Simulation summary

formula  functional  remark  average Born effective charge of Nb [e]  average Born effective charge of O [e]  average Born effective charge of Ta [e]  average Born effective charge of W [e]
amorphous Nb0.36W0.36Ta0.28Ox  r2SCAN+rVV10  a learned potential made the glass; the cells have voids  5.92  -2.24  6.50  5.76